Calculated properties

With r²SCAN, we obtain for Cl5 Sb1 Sr4 [No. 71] (on the lattice of Ba4SbCl5) (remark: without LO-TO splitting) a highest Γ-point phonon frequency of 162 cm^-1.
With N12, we obtain for intermetallic CaYPt₄In₂ [No. 187] a formation energy of -0.77 eV/atom.
With GGA-PBEsol, we obtain for RbKCaH₄ (rubidium potassium calcium hydride) [No. 107] a formation energy of -0.35 eV/atom.
With PET-OMat-S+D3(BJ) (machine-learned potential), we obtain for Cl2 I4 K2 Sn1 [No. 12] (remark: without LO-TO splitting) a highest Γ-point phonon frequency of 256 cm^-1.
With HSE, we obtain for intermetallic Mg₂PtAg [No. 123] a lowest q = 0 optical phonon frequency ν_opt (minus sign if imaginary) of 83.26 cm^-1.
Calculations on AgCuSb (silver copper antimonide) [No. 216] (-4.5% biaxial strain in the (001) plane, other dimensions held) with GGA-PBEsol yield a lowest q = 0 optical phonon frequency ν_opt (minus sign if imaginary) of 128.0 cm^-1.
Calculations on LaPdGe2Si [I4mm] (+2% biaxial strain in the (100) plane, other dimensions held) with HISS yield a computed energy gap of 0.00 eV.
With GGA-PBEsol, we obtain for Al1 O4 Sb1 [No. 65] a formation energy of -2.22 eV/atom.
Calculations on Na₂LaBiS₄ (sodium lanthanum bismuth sulfide) [No. 10] (+1% uniaxial strain along [100]) with r²SCAN yield a lowest q = 0 optical phonon frequency ν_opt (minus sign if imaginary) of 40.38 cm^-1, a mean clamped-ion dielectric constant of 5.934 and a direction-averaged n(0) of 2.436.
With LDA, we obtain for Ca1 Co2 Pb1 Si1 [No. 107] (remark: doubtful: it includes the strain energy of another functional's geometry) a formation energy of -0.35 eV/atom.
With r²SCAN, we obtain for MgZn₂Ge₃ (magnesium zinc germanide) [No. 65] a mean atomic volume of 17.4 Å^3/atom.
With PET-OMAD-S (machine-learned potential), we obtain for CaPbTe₂ (calcium lead telluride) [No. 166] a mean atomic volume of 32.7 Å^3/atom.
With GGA-PBEsol, we obtain for ScLu₂AlO₆ (scandium lutetium aluminum oxide) [No. 12] a formation energy of -3.44 eV/atom.
With r2SCAN+D4, we obtain for BaLaAgO4 [I4mm] a formation energy of -2.21 eV/atom.
Calculations on Ag2 Cd1 Ge1 S4 [No. 121] (+1% uniaxial strain along [100]) with HSE (remark: without LO-TO splitting) yield a highest Γ-point phonon frequency of 379 cm^-1.
With HSE, we obtain for intermetallic IrRu [No. 166] a mean density of states in a window of roughly ±0.2 eV centred on EF of 0.721 states/eV per atom and an average vF of 8.399 10⁵ m/s.